r²SCAN on r²SCAN+rVV10 geometries run on pristine monoclinic HfO2(001), O atom (bonded to C and Si, and to 2 Hf of the surface) of intact adsorbed Si(OEt)4, coverage 0.95 per nm² (remark: the surface is metastable, as it has a lower form; partly dissociated, with a bond stretched by over 18%; at best metastable, as a reacted form is lower) finished: Bader effective charge of oxygen in the ground state = -1.31 e, QTAIM charge of O in the presence of the core hole, including the hole's charge = -0.79 e, increase in the adsorbate's Bader electron population with the core hole (an overestimate of the charge transfer) = 0.20
r²SCAN on r²SCAN+rVV10 geometries run on (101) face of alpha-cristobalite SiO2 carrying 4.9 hydroxyls per square nanometre as single silanols, O atom (bonded to C and Al) of intact adsorbed Al(OEt)3, coverage 0.61 per nm² finished: Bader effective charge of oxygen in the ground state = -1.41 e, QTAIM charge of O in the presence of the core hole, including the hole's charge = -0.77 e, increase in the adsorbate's Bader electron population with the core hole (an overestimate of the charge transfer) = 0.07
DFT (r2SCAN) run on HfZrO4 (space group Pc, #7), H_i–Sc_Hf center, polar orthorhombic phase, Hf and Zr in alternate (001) planes, charge 0, atom: O with 2 Zr at 2.11 to 2.25 Å, 1 Sc at 2.12 Å and 1 Hf at 2.18 Å, 2.1 Å from the defect finished: ground-state partial charge on oxygen from Bader analysis = -1.34 e, change in O Bader charge relative to the perfect crystal = 0.00 e
r²SCAN on r²SCAN+rVV10 geometries run on hydroxylated hexagonal La2O3(0001), with 10.0 OH per nm², surface O atom (bonded to H and 2 La; 0.1 Å above the adsorbate-free surface's top heavy atom) beside reacted HCOOH (split into CHO2 (on La) and H (on O)), coverage 0.83 per nm² (remark: one of several forms of this termination; the surface is metastable, as it has a lower form; other products may be lower) finished: Bader effective charge of oxygen in the ground state = -1.35 e
r²SCAN on r²SCAN+rVV10 geometries run on adsorbate-free wurtzite-type ZnO(10-10), surface O atom (bonded to 4 Zn; 0.2 Å below the adsorbate-free surface's top heavy atom) beside reacted SiH2I2 (split into H2ISi (on O and Zn) and I (on Zn)), coverage 0.75 per nm² (remark: other products may be lower) finished: Bader effective charge of oxygen in the ground state = -1.27 e, QTAIM charge of O in the presence of the core hole, including the hole's charge = -0.80 e
DFT (r2SCAN) run on alpha-Al2O3 (space group R-3c, #167), La_Al–C_Al center, charge -1, atom: O with 1 C at 1.38 Å, 2 Al at 1.95 Å and 1 La at 2.20 Å, 1.4 Å from the defect finished: ground-state partial charge on oxygen from Bader analysis = -1.45 e, change in O Bader charge relative to the perfect crystal = 0.22 e
r²SCAN on r²SCAN+rVV10 geometries run on bare monoclinic ZrO2(-111), surface O atom (bonded to 2 Zr, and to Si of the adsorbate; 0.1 Å above the adsorbate-free surface's top heavy atom) beside intact adsorbed SiH2Cl2, coverage 0.75 per nm² (remark: at best metastable, as a reacted form is lower) finished: Bader effective charge of oxygen in the ground state = -1.49 e, QTAIM charge of O in the presence of the core hole, including the hole's charge = -0.89 e
DFT (r2SCAN) run on monoclinic Ga2O3, v_O–Zn_Ga center, charge -1, on the O site with 3 Ga at 1.84 to 1.94 Å and the Ga site with 6 O at 1.94 to 2.07 Å, atom: O with 3 Ga at 1.85 to 2.03 Å and 1 Zn at 2.06 Å, 2.1 Å from the defect (remark: the vacancy's electrons may be shared out unevenly) finished: ground-state partial charge on oxygen from Bader analysis = -1.31 e, change in O Bader charge relative to the perfect crystal = 0.00 e
DFT (r2SCAN) run on amorphous HfO2 layer between (001)-oriented TaN electrodes with an additional 4.8 oxygen atoms per square nanometre, O atom (bonded to 1 Ta at 1.99 Å and 2 Hf at 2.11 to 2.34 Å; 2.6 Å from the defect's centre; 1.9 Å into the amorphous HfO2 from the electrode's outer plane) at O on N's site (0.9 Å outside the electrode's outer plane) in a stack (remark: one small model of the interface; the stack has a lower, rebuilt form) finished: Bader atomic charge Q_B(O) in the electronic ground state = -1.32 e, screening charge (electrons gained) on the core-hole atom in bands within roughly 1 eV of E_F = -0.01
DFT (r2SCAN) run on HfSiO4 (space group I41/amd, #141), P_Si–B_Si center, charge 0, atom: O with 1 P at 1.54 Å and 2 Hf at 2.22 to 2.32 Å, 1.5 Å from the defect finished: ground-state partial charge on oxygen from Bader analysis = -1.48 e, change in O Bader charge relative to the perfect crystal = 0.00 e
DFT (r2SCAN) run on cubic Y2O3, H_i–Al_Y center, charge +1, on the Y site with 6 O at 2.25 to 2.33 Å finished: Bader charge on a single O atom at 1.4 Å from the defect centre = -1.56 e, Bader charge on a single O atom at 1.8 Å from the defect centre = -1.45 e, Bader charge on a single O atom at 2.2 Å from the defect centre = -1.57 e, Bader charge on a single O atom at 2.3 Å from the defect centre = -1.57 e, Bader charge on a single O atom at 2.8 Å from the defect centre = -1.55 e, Bader charge on a single O atom at 3.1 Å from the defect centre = -1.43 e
DFT (r2SCAN) run on bixbyite In2O3, Zn_In–Ge_In center, charge 0, on the In site with 6 O at 2.18 Å and the In site with 6 O at 2.13 to 2.23 Å, atom: O with 1 Ge at 1.88 Å and 2 In at 2.15 to 2.21 Å, 1.9 Å from the defect finished: ground-state partial charge on oxygen from Bader analysis = -1.29 e, change in O Bader charge relative to the perfect crystal = 0.00 e